Calculated properties

| formula | system | method | Y-Cl distance (bond that the reaction breaks) [Å] | Y-Cl Mayer bond order (bond that the reaction breaks) | H-O distance (bond that the reaction breaks) [Å] | H-O Mayer bond order (bond that the reaction breaks) | Y-O distance (bond that the reaction forms) [Å] | Y-O Mayer bond order (bond that the reaction forms) |
|---|---|---|---|---|---|---|---|---|
| reactant-side complex (gas-phase protolysis, YCl3 + H2O2 → Y(OOH)Cl2 + HCl) | spin multiplicity 1 | ωB97X-D3(BJ) | 2.48 | 0.90 | 0.98 | 0.92 | 2.42 | 0.39 |